Computed values

| Formula | Symmetry | Method | Remark | Hole mass (harmonic mean over directions) [m_e] |
|---|---|---|---|---|
| Pb4S2SeTe | R-3m | HSE12 | doubtful | 0.137 |